First-principles data

| Formula | Symmetry | Method | Magnetic moment per atom [μB per atom] |
|---|---|---|---|
| alpha-LiNH₂ | I4̄ | DFT-r2SCAN | 0.00 |